Calculated properties

* Zr3TiN4 (space group P4/mmm), Hf substituting for Zr (site 1 of 2), under +0.75% of biaxial strain in the (001) plane, 1 in 12: PBE N(E) within ~0.4 eV of E$_F$ 0.392 states/eV per atom